Computed values

Tl3Cr2HfS6 in C2/m, #12
functional: DFT (r2SCAN)
ħω_p: 2.77 eV
RMS Fermi velocity: 5.80 ×10⁵ m/s
ρ·λ: 39.4 ×10⁻¹⁶ Ω m²
smallest intraband plasma frequency: 0.77 eV
maximum plasma energy ħω_p: 3.43 eV
resistivity scaling figure of merit ρλ for the best axis: 26.6 ×10⁻¹⁶ Ω m²

MgZr2 in I4/mmm
functional: DFT (r2SCAN)
zirconium 4d density of states at the Fermi energy per eV per zirconium atom: 0.84

TaNi3Se4 in P-43m
functional: DFT (r2SCAN)
nickel 3d density of states at the Fermi energy per eV per nickel atom: 0.64
tantalum 5d density of states at the Fermi energy per eV per tantalum atom: 0.10
selenium 4p density of states at the Fermi energy per eV per selenium atom: 0.11

Rh2PtIn3 in P-3m1, #164
functional: DFT (r2SCAN)
Im ε_inter at ħω = 3 eV: 12
Im ε_inter at ħω = 5 eV: 8.8

LaAuS2 in Pc, #7
functional: r2SCAN+rVV10
convex hull distance ΔE_hull: 118 meV per atom
cohesive energy per atom: 5.07 eV atom⁻¹
calculated density: 5.98 g/cm³
DFT+SOC formation energy: -1.510 eV atom⁻¹

BaPtGa2 in Cmcm, #63
functional: DFT (r2SCAN)
elastic modulus c11: 127 GPa
elastic modulus c12: 37.2 GPa
elastic modulus c13: 62.1 GPa
elastic modulus c22: 81.1 GPa
elastic modulus c23: 42.8 GPa
elastic modulus c33: 95.7 GPa

AgAu2Zn2 in P4/mbm, #127
functional: DFT (r2SCAN)
real part of the dielectric function at 633 nm: -17
imaginary part of the relative permittivity at 633 nm: 20

Ba2InPaS6 in P21/c, #14
functional: r2SCAN+rVV10
ΔHf: -1.89 eV atom⁻¹

Li2BaSi in Pmmn, #59
functional: DFT (r2SCAN)
DOS at EF: 0.079 per eV per atom

TiF4 in P21/c, #14
functional: r2SCAN+rVV10 shifted to the HSE06 gap
refractive index in the long-wavelength limit: 1.64
ion-clamped dielectric constant: 2.68
RI at 589 nm: 1.66
zero-frequency electronic birefringence Δn(0): 0.053
birefringence at 589 nm: 0.055
Abbe's number: 46

Hf2ZrZn in P2/m, #10
functional: DFT (r2SCAN)
Zn NQCC (absolute value): 2.47 MHz
highest ν_NQR(Zn): 0.665 MHz

Ba2ThTcO6 in Fm-3m, #225
functional: DFT (r2SCAN)
me* (DOS): 2.1 mₑ
300 K effective density of conduction-band states NC: 7.5e+19 per cm³
energy offset of the next same-spin conduction band: 0.49 eV
hole effective mass mp*: 1.8 mₑ
density of states effective mass of holes: 3.0 mₑ
effective density of states in the valence band at room temperature: 1.3e+20 per cm³

ScHfNiPt in F-43m, #216
functional: DFT (r2SCAN)
nearest-neighbour bond length d(Hf–Ni): 2.80 angstrom
nearest-neighbour bond length d(Sc–Ni): 2.80 angstrom
nearest-neighbour bond length d(Sc–Pt): 2.80 angstrom

PtAg2Zn5 in I4/mmm, #139
functional: DFT (r2SCAN)
remark: metallic, and in good metals electrons carry most of the heat
Pugh ratio (K/G): 3.58
longitudinal sound velocity: 4.06 km/s
shear-wave speed cs: 1.83 km/s
average sound velocity: 2.06 km/s
TD: 251 K
κph,min: 0.71 W/mK

BaScPt2Ga2 in P-3m1, #164
functional: DFT (r2SCAN)
4s orbital population per Ga atom (occupied states): 1.4
gallium 4s band centre (filled states only, Fermi level at zero): -6.47 eV
4p orbital population per Ga atom (occupied states): 2.5
gallium 4p band centre (filled states only, Fermi level at zero): -2.75 eV

BaAg2Al5 in Immm
functional: DFT (r2SCAN)
barium 5d density of states at the Fermi energy per eV per barium atom: 0.35
silver 4d density of states at the Fermi energy per eV per silver atom: 0.061
aluminum 3p density of states at the Fermi energy per eV per aluminum atom: 0.28